Calculated properties

Crystal & Space group & Method & Remark & Result \\
\hline
orthorhombic Ca$_{2}$AgO$_{3}$ (calcium silver oxide) & Immm, no. 71 & r²SCAN+rVV10 & - & net spin moment 0.00 Bohr magnetons per atom \\
trigonal SrZn$_{2}$As$_{2}$ (strontium zinc arsenide) & P$\bar{3}$m1, no. 164 & r²SCAN+rVV10 & without LO-TO splitting & top zone-centre optical mode 198 cm^-1 \\